Q: What does PBEsol on HSE06 geometries give for Ge on Si's site next to interstitial Co in diamond cubic Si (Fd-3m) (charge +1, spin 1, about C2v symmetry, nucleus: Ge with 4 Si at 2.39 to 2.43 Å and 1 Co at 2.77 Å, part of the defect, 2.77 Å from the atom with the most spin)?
A: The net spin on the atom (in its Voronoi cell) is 0.011 electrons.

Q: What does HSE06 give for a Ti–vacancy defect pair (TiSi–VC) in 4H-silicon carbide (4H polytype, charge -1, spin 1/2, on the hexagonal site of C and the quasi-cubic site of Si, about Cs symmetry, nucleus: Ti with 3 C at 2.07 to 2.19 Å and 1 Si at 2.63 Å, part of the defect and with the most spin)?
A: The net spin on the atom (in its Voronoi cell) is 0.327 electrons, the net s spin on the atom (in its PAW sphere) is 0.003 electrons, the net p spin on the atom (in its PAW sphere) is 0.032 electrons and the net d spin on the atom (in its PAW sphere) is 0.202 electrons.